| crystal | space group | system | functional | remark | result |
|---|---|---|---|---|---|
| W (tungsten) | No. 229 | molybdenum on a lattice site (Mo_W) | PBEsol on r²SCAN geometries | not checked against measurements | solution energy (against bulk Mo) -0.01 eV |
| 4-atom palladium nucleus on α-cristobalite SiO₂(101) bearing 4.9 single (non-geminal) silanols per nm² | - | unreacted with the surface | DFT-PBEsol | the same calculation in r2SCAN+rVV10 missed its lab check; may include a change of the surface itself; the flat form isn't level | energy of the heaped or upright form less the flat-lying form -1.49 eV |
| bare Cu(111) surface | - | surface Cu atom (bonded to H and 9 Cu, and to Al of the adsorbate; 0.1 Å above the adsorbate-free surface's top heavy atom; one of 2 alike) beside reacted AlH3(NMe3) (split into C3H11AlN (on Cu) and H (on Cu)), coverage 1.14 per nm² | r²SCAN on r²SCAN+rVV10 geometries | other products may be lower | Bader charge of Cu (ground state) -0.04 e; Bader charge of Cu (with the core hole, counting its charge) 0.50 e |
| an extra Cu atom in amorphous SiBCN with 8% H | - | charge +1, mean over cells | DFT-r2SCAN | the glass is a bond-switching model; the guest binds to a flaw of the glass in some cells | Bader charge of Cu (at the start of migration) 0.48 e; net spin moment (at the start of migration) 0 μB; distance from Cu to its nearest atom (at the start of migration) 1.94 Å; strain energy of the glass (at the start of migration) 0.42 eV |
| wurtzite AlN alloyed with Sc at 29.2% of the cation sites | - | stress-free, one quasi-random Al34Sc14N48 cell, lowest unconstrained path found for polarization reversal in 48 formula units | r²SCAN+rVV10 | not checked against measurements | switching barrier 69.9 meV per formula unit |
| Au | Fm-3m | in tension along [100], other stresses relaxed | DFT-r2SCAN | - | lowest phonon frequency (over a small supercell's wavevectors without the translations, negative if imaginary, at 5% tensile strain) 1.11 THz; lowest phonon frequency (over a small supercell's wavevectors without the translations, negative if imaginary, at 7.5% tensile strain) 0.91 THz |
| Ru(0001) with one hcp-bound O atom per four top-layer Ru atoms (2×2 periodicity) | - | surface Ru atom (bonded to 9 Ru, and to Cl of the adsorbate; 1.2 Å below the adsorbate-free surface's top heavy atom; one of 2 alike) beside the adsorbed product of the step TiCl4 → TiCl3* + Cl*, coverage 0.99 per nm² | PBEsol ΔSCF on r²SCAN+rVV10 geometries | its lab check passed, but had no case like this; the product may have lower forms | core-level Ru 3d5/2 binding energy (from the Fermi level, calibrated to one measured line) 279.67 eV; core-level Ru 3d5/2 binding-energy shift (relative to the substrate's own line) -0.32 eV |
| wurtzite AlN | P63mc | interstitial H, net spin 0 μB at charge +1 and 1 μB at charge 0, in a metastable form at charge +1 | DFT-HSE06 | one charge is never the lowest (negative U); from an extrapolated curve; such values missed their lab check | relaxation energy (charge 0, from the geometry of charge +1) 2.60 eV |
| CoSi (cobalt monosilicide) | No. 198 | unsupported (100) film with a thickness of 0.66 nm, made, 12 atomic layers, both faces Co/Si-terminated and cut 0.87 Å above the next Co/Si layer, with 5.2 N atoms/nm² adsorbed in an ordered layer on the top face, 300 K, current along the more conductive in-plane <100> axis, by projection on atomic spheres | DFT-r2SCAN | magnetic here, unlike the bulk, perhaps spuriously; functionals differ widely on its moments | share of the ballistic conductance (layer 12 from the top, Co) 15.5 % |
| the reaction MoF5* + H* → MoF4* + HF* on Mo(110) | - | - | optB88-vdW//rev-vdW-DF2 | this method puts whole depositions too far uphill | reaction energy (each species adsorbed separately) 1.09 eV |
| [TaF(OH)₅]⁻(aq) → [TaOF(OH)₃]⁻(aq) step (octahedral → TBP, both in the singlet state) | - | balanced by liquid water | LC-ωPBE-D3(BJ)/SMD//B3LYP-D4 with no outer waters | not checked against measurements | standard Gibbs energy change at 25 °C 4.9 kJ/mol |
| V_O in TaN(001)/a-SiO₂/TaN(001) with 4.0 additional O/nm² | - | 3.9 Å from the electrode's outer plane at interface 2, in the amorphous SiO2, at a site bonded to 2 Si, 8.0×10¹³ per cm² | LAK | one site in one model; in the electrode's N vacancy, the O ends in a void beside the site; not checked against measurements | scavenging energy to move this site's O into the electrode (negative if favourable) (between the electrode's inner atoms) 2.30 eV; scavenging energy to move this site's O into the electrode (negative if favourable) (in a vacancy of N that the electrode already has) 2.62 eV |
| the reaction MoO(H2O)(NH2)* → MoO(NH2)* + H2O* on Mo/N-terminated β-Mo2N(001) | - | - | RPBE//rev-vdW-DF2 | the saddle is mainly another motion than the bond's breaking | activation barrier from the adsorbed reactant 0.32 eV |
| Au3In2 | P-3m1 | r2SCAN structure | PBEsol + Boltzmann transport with a constant mean free path | not checked against measurements; the lattice has imaginary phonons at 295 K in one or more functionals | transverse orbital magnetoresistance Δρ/ρ (averaged over three axes, with field times mean free path at 100 T nm) 1.9 %; transverse orbital magnetoresistance Δρ/ρ (averaged over three axes, with field times mean free path at 1000 T nm) 50 %; longitudinal orbital magnetoresistance Δρ/ρ (averaged over three axes, with field times mean free path at 100 T nm) 1.1 %; longitudinal orbital magnetoresistance Δρ/ρ (averaged over three axes, with field times mean free path at 1000 T nm) 23 % |
| a 5-layer stack of BN in Ab Bc Cb Bc Ab stacking | - | sites lettered from the bottom, anions in capitals | optB86b-vdW | not checked against measurements | lattice constant (fixed at the lone layer's) 2.510 Å; interlayer binding energy (per interface) 25.42 meV/Å²; electrostatic potential step (vacuum above minus below) 0.0 mV; out-of-plane 2D polarization (positive upward) 0.000 pC/m |
| a free-standing (100) film of 4 cation layers cut from α-PbO2-type (Pbcn) TiO2 | - | indexed on a 4.5 × 5.5 × 4.9 Å cell, bare | r²SCAN+rVV10 | the same calculation in HSE06 missed its lab check; the k-mesh can miss a band edge | ionisation energy (from the bulk band edge, mean of both faces) 8.19 eV |